Calculated properties

crystal	symmetry	system	theory	result
ZrTiNi2	Amm2, #38	-	r2SCAN meta-GGA	magnetic moment per atom 0.0 μB per atom
Hf3TaWSi3N	P-31m, #162	(10-10)-oriented surface	DFT (PBEsol)	WF 4.7 eV
ScIrMo2O8	Immm, #71	-	r²SCAN+U	magnetic moment per atom 0.0 μB per atom
Pb3Ir3O11	Pn-3	(111) surface	r2SCAN meta-GGA	WF 6.2 eV
BaLaPd4GeSi3	P21/m, #11	-	DFT (PBEsol)	density 7.42 g/cm³; density of states at the Fermi energy 0.42 per eV per atom
Ca9Sc2O12	C2/m	(010) surface	r2SCAN meta-GGA	γ_surf 1.6 J/m2
SrB2C2	P4/mbm	(201) surface	r2SCAN meta-GGA	γ_surf 1.2 J/m2
Y2Zr7O2N8	R-3m, #166	-	r2SCAN meta-GGA	density 6.60 g/cm³; cohesive energy 6.97 eV/atom; density of states at the Fermi energy 0.218 per eV per atom
CuBS2	Pna21, #33	-	r²SCAN+rVV10	cell volume per atom 14 Å³ per atom
Al2CS	Pm, #6	-	r2SCAN meta-GGA	formation energy -0.7 eV/atom
Rb2NaInF6	Fm-3m, #225	-	DD-r²SCANH with spin-orbit coupling	calculated band-gap energy 11.5 eV
Y3Ge4	Cmcm, #63	-	r²SCAN+rVV10	cell volume per atom 22 Å³ per atom
Zr5MnAl3	P63/mcm, #193	-	r2SCAN meta-GGA	density 5.57 g/cm³; E_hull (compound itself excluded from the hull) 133 meV/atom; cohesive energy 5.01 eV/atom; density of states at the Fermi energy 0.61 per eV per atom
ZrTiC2	R-3m, #166	-	DFT-LDA	bulk modulus 260 GPa
Si7C7H4	Amm2, #38	-	r²SCAN+rVV10	formation energy -0.3 eV/atom
BaNH	Pnna, #52	-	HSE06 hybrid DFT	calculated Eg^dir 2.49 eV; calculated band gap including spin-orbit coupling 2.43 eV; density 4.97 g/cm³; E_hull (compound itself excluded from the hull) 68 meV/atom
Cs2GeSe3	C2/m	-	DD-r²SCANH with spin-orbit coupling	calculated band-gap energy 3.6 eV
Rh5AgSn2	C2/m, #12	-	r2SCAN meta-GGA	modulus of rigidity 68 GPa; modulus of elasticity in tension 184 GPa
SrAl2ThO6	I4/mmm, #139	(101)-oriented surface	r2SCAN meta-GGA	γ_surf 1.6 J/m2
AgGaGe2O6	C2/c, #15	-	r2SCAN meta-GGA	bulk modulus 124 GPa
K2HgSnS4	I-42m, #121	compare: mixture	LDA against the same mixture relaxed again	LDA decomposition energy (compound minus competing-phase mixture) -14 meV/atom
Be4Sb2Te3	I41/amd, #141	(103)-oriented surface	r²SCAN+rVV10	γ_surf 0.7 J/m2
SrLaCu2Ge2N2	P4mm, #99	-	r2SCAN meta-GGA	formation energy -0.7 eV/atom
YFe24Ni23	Fmmm, #69	-	DFT (PBEsol)	formation energy 0.0 eV/atom